First-principles data

Q: What does r2SCAN on HSE06 geometries give for B on C's site in 4H-SiC (P63mc) (4H polytype, charge +1, spin 1, on the quasi-cubic site of C, about Cs symmetry, nucleus: C with 4 Si at 1.89 to 1.90 Å, 3.08 Å from the atom with the most spin, mean of 2 alike) (remark: the ground state is unsure; in a test radical the isotropic part was over 25% off the all-electron value)?
A: The ¹³C isotropic hyperfine parameter a_iso is 10.3 MHz and the ¹³C anisotropic hyperfine parameter b (A∥ = a + 2b) is 4.85 MHz.

Task: estimate the DD-PBE0 on HSE06 geometries result for a substitutional copper dopant in C (Fd-3m) (charge -1, spin 1, about C2v symmetry, nucleus: C with 4 C at 1.53 to 1.55 Å, 3.97 Å from the atom with the most spin, mean of 4 alike).
Answer: ¹³C isotropic hyperfine parameter a_iso 12.3 MHz, ¹³C anisotropic hyperfine parameter b (A∥ = a + 2b) 1.75 MHz and Voronoi atomic spin population ρ 0.026 electrons